## ScTa2Ru (Immm)
r2SCAN+SOC results
remark: doubtful: it includes the strain energy of another functional's geometry
energy of formation: -0.28 eV/atom

## SnGeSSe<sub>3</sub> (P3m1, trigonal)
r2SCAN+D3(BJ)+SOC results
energy of formation: -0.31 eV/atom

## PtNiSi<sub>2</sub> (Pmn2<sub>1</sub>, orthorhombic)
PET-OMat-S (machine-learned potential) results
energy of formation: -0.55 eV/atom

## Al<sub>3</sub>LaO<sub>6</sub> (C2/c, monoclinic)
MS1 results
remark: doubtful: it includes the strain energy of another functional's geometry
energy of formation: -3.26 eV/atom

## Ag<sub>4</sub>CaP<sub>2</sub> (P4<sub>2</sub>/mnm, tetragonal)
MS-B86bl results
remark: doubtful: it includes the strain energy of another functional's geometry
energy of formation: -0.29 eV/atom

## Ru<sub>3</sub>TiSc<sub>2</sub>Si<sub>3</sub> (Amm2, orthorhombic)
GGA-PBEsol results
energy of formation: -0.94 eV/atom

## Al<sub>2</sub>MoNb<sub>3</sub>C<sub>2</sub> (P3m1, trigonal)
r2SCAN+SOC results
remark: doubtful: it includes the strain energy of another functional's geometry
energy of formation: -0.52 eV/atom

## ZrHf<sub>7</sub>C<sub>3</sub>N<sub>5</sub> (P3m1, trigonal)
HSE06 hybrid DFT results
energy of formation: -1.40 eV/atom

## WRu4 (I4/m)
RPA@r2SCAN results
energy of formation: 0.06 eV/atom

## Sn<sub>5</sub>Ga<sub>2</sub>Ti<sub>4</sub>Ge (Cm, monoclinic)
GGA-PBEsol results
energy of formation: -0.34 eV/atom

## NiPtGe<sub>2</sub> (P2<sub>1</sub>/m, monoclinic)
PET-OMat-S (machine-learned potential) results
energy of formation: -0.38 eV/atom

## Ag<sub>2</sub>CaSiSe<sub>4</sub> (I222, orthorhombic)
MS-PBEl results
remark: doubtful: it includes the strain energy of another functional's geometry
energy of formation: -0.66 eV/atom

## CrW<sub>2</sub>V<sub>5</sub> (I4/mmm, tetragonal)
HSE06 hybrid DFT results
remark: doubtful: it includes the strain energy of another functional's geometry
energy of formation: 0.09 eV/atom

## BiScBa<sub>2</sub>O<sub>6</sub> (R-3, rhombohedral)
MACE-MPA-0 (machine-learned potential) results
energy of formation: -2.56 eV/atom

## Pt<sub>3</sub>SnS<sub>2</sub>Se<sub>6</sub> (Pm, monoclinic), two-dimensional (2D) nanosheet, 1 layer
PET-OMat-S (machine-learned potential) results
remark: doubtful: it includes the strain energy of another functional's geometry
energy of formation: -0.37 eV/atom

## Ga<sub>2</sub>B<sub>3</sub>P<sub>5</sub> (Cm, monoclinic)
GGA-PBEsol results
energy of formation: -0.26 eV/atom